[PBE0-D3(BJ)] gas-phase reaction P(tBu)3 → PH(tBu)2 + Me2C=CH2 (remark: not checked against measurements): enthalpy of reaction at 298 K = 42.2 kJ mol⁻¹, entropy change of the reaction at 298 K and 1 bar = 214 J/(mol K)
[ωB97M-V//PBE0-D3(BJ)] the gas-phase reaction B(nBu)Cl2 → BHCl2 + C4H8, C4H8: 1-butene (remark: not checked against measurements): enthalpy of reaction at 298 K = 137.0 kJ mol⁻¹, G(products) − G(reactants) at 298 K and 1 bar = 88 kJ mol⁻¹, G(products) − G(reactants) at 500 K and 1 bar = 53 kJ mol⁻¹, G(products) − G(reactants) at 700 K and 1 bar = 18 kJ mol⁻¹
[PW6B95-D3(BJ)//ωB97X-D3(BJ)] gas-phase addition of CH3OH to RuO4 to form RuO3(CH3O)(OH) (remark: not checked against measurements; a species has a lower, rearranged form): ΔH_rxn at 298 K = 83.4 kJ mol⁻¹
[ωB97M-V//PBE0-D3(BJ)] gas-phase reaction BH2Et → BH3 + C2H4 (remark: not checked against measurements): enthalpy of reaction at 298 K = 142.0 kJ mol⁻¹, G(products) − G(reactants) at 298 K and 1 bar = 105 kJ mol⁻¹, G(products) − G(reactants) at 500 K and 1 bar = 79 kJ mol⁻¹, G(products) − G(reactants) at 700 K and 1 bar = 54 kJ mol⁻¹
[ωB97M-V//PBE0-D3(BJ)] the gas-phase reaction GaH2(vinyl) → GaH3 + C2H2 (remark: not checked against measurements): enthalpy of reaction at 298 K = 171.5 kJ mol⁻¹, G(products) − G(reactants) at 298 K and 1 bar = 135 kJ mol⁻¹, G(products) − G(reactants) at 500 K and 1 bar = 111 kJ mol⁻¹, G(products) − G(reactants) at 700 K and 1 bar = 86 kJ mol⁻¹
[r2SCAN-D4//PBE0-D3(BJ)] gas-phase reaction Al(CH2CHCH2)(C2H5)2 → Al(CH2CHCH2) + CH3CH2CH2CH3 (remark: not checked against measurements): enthalpy of reaction at 298 K = 112.0 kJ mol⁻¹
[CCSD(T)//ωB97X-D3(BJ)] gas-phase silyl group transfer between SiH3N(CH3)2 and SiH4 producing CH3N(CH3)SiH2SiH3 and H2 (remark: not checked against measurements): ΔH_rxn at 298 K = 18.3 kJ mol⁻¹
[CCSD(T)//PBE0-D3(BJ)] the gas-phase reaction cyclo[C(CH3)(SiCl3)CHCHCHCH] → MeCp + SiCl3 (remark: not checked against measurements): enthalpy of reaction at 298 K = 305.5 kJ mol⁻¹
[PW6B95-D3(BJ)//ωB97X-D3(BJ)] the gas-phase insertion WCl5 + SiF2 → W(SiClF2)Cl4 (remark: the same calculation in ωB97M-V missed its lab check on transition metals' reaction enthalpies; strong spin-orbit coupling is left out): ΔH_rxn at 298 K = -150.2 kJ mol⁻¹
[PBE0-D3(BJ)] the gas-phase reaction SbH2(OiPr) → SbH + iPrOH (remark: not checked against measurements): enthalpy of reaction at 298 K = 91.9 kJ mol⁻¹, entropy change of the reaction at 298 K and 1 bar = 145 J/(mol K)
[ωB97M-V//PBE0-D3(BJ)] gas-phase reaction C6H6 → cyclo[CCCHCHCHCH] + H2 (remark: not checked against measurements): enthalpy of reaction at 298 K = 400.6 kJ mol⁻¹
[CCSD(T)//PBE0-D3(BJ)] gas-phase reaction SnF4 + NH3 → SnF3(NH2) + HF (remark: not checked against measurements): enthalpy of reaction at 298 K = 15.8 kJ mol⁻¹
[rev-vdW-DF2//PBE0-D3(BJ)] gas-phase reaction Al(CH2CHCH2)I2 → AlI2 + CH2CHCH2 (remark: not checked against measurements): enthalpy of reaction at 298 K = 234.7 kJ mol⁻¹
[optB88-vdW//PBE0-D3(BJ)] gas-phase reaction Al(CH3)2Cl → Al(CH3)2 + Cl (remark: not checked against measurements): enthalpy of reaction at 298 K = 493.0 kJ mol⁻¹
[ωB97M(2)//PBE0-D3(BJ)] gas-phase reaction CF3CHCHC(CF3)O → CF2CCHC(CF3)O + HF (remark: not checked against measurements): enthalpy of reaction at 298 K = 194.9 kJ mol⁻¹
[PW6B95-D3(BJ)//ωB97X-D3(BJ)] the gas-phase abstraction YCl3 + H → YCl2 + HCl (remark: the same calculation in ωB97M-V missed its lab check on transition metals' reaction enthalpies): ΔH_rxn at 298 K = 80.2 kJ mol⁻¹
[CCSD(T)//ωB97X-D3(BJ)] the gas-phase addition WOF4 + SiH2Cl2 → W(SiH2ClO)ClF4 (remark: not checked against measurements): ΔH_rxn at 298 K = -14.9 kJ mol⁻¹
[CCSD(T)//PBE0-D3(BJ)] gas-phase reaction ZrCl3(OMe) → ZrHCl3 + HCHO (remark: not checked against measurements): enthalpy of reaction at 298 K = 289.7 kJ mol⁻¹
[CCSD(T)//ωB97X-D3(BJ)] gas-phase reaction SiCl3(CH2CH2CH3) + Si(O)(OSiH3)3 → SiCl3(CH2CH2CH2) + Si(OH)(OSiH3)3, second reactant: a molecular model of a non-bridging oxygen, which is an Si-O radical; surface modeled: silica (remark: not checked against measurements): ΔH_rxn at 298 K = -90.7 kJ mol⁻¹
[CCSD(T)//PBE0-D3(BJ)] gas-phase reaction Sr(dmap)2 + H2O → Sr(OH)(dmap) + Hdmap, dmap: 1-dimethylamino-2-propoxo (remark: not checked against measurements): enthalpy of reaction at 298 K = 53.8 kJ mol⁻¹
[CCSD(T)//PBE0-D3(BJ)] gas-phase reaction SiH3OCH(CH2N(CH3)2)(CH3) → CH3N(CH2)CH3 + SiH3OCHCH3 (remark: not checked against measurements): enthalpy of reaction at 298 K = 338.2 kJ mol⁻¹
[r2SCAN-D4//ωB97X-D3(BJ)] gas-phase reaction MoCl5 + Si(NH2)(OSiH3)3 → Mo(NHSi(OSiH3)3)Cl4 + HCl, second reactant: a molecular model of an amino group on oxide; surface modeled: silicon oxynitride (remark: not checked against measurements): ΔH_rxn at 298 K = -23.9 kJ mol⁻¹
[PBE0-D3(BJ)//ωB97X-D3(BJ)] abstraction RhCl(PF3)2(g) + SiH3(g) → Rh(PF3)2(g) + SiH3Cl(g) (remark: the same calculation in ωB97M-V missed its lab check on transition metals' reaction enthalpies): ΔH_rxn at 298 K = -93.7 kJ mol⁻¹
[CCSD(T)//ωB97X-D3(BJ)] H + Si2H6 → H2 + SiH3SiH2 (abstraction, gas phase): ΔH_rxn at 298 K = -63.1 kJ mol⁻¹